compound; space group; theory; bulk elastic modulus [GPa]
MgCdHg2S4; Cm; MACE-MPA-0 (machine-learned potential); 51
TiSi2O6; C2; PET-OMAD-S (machine-learned potential); 16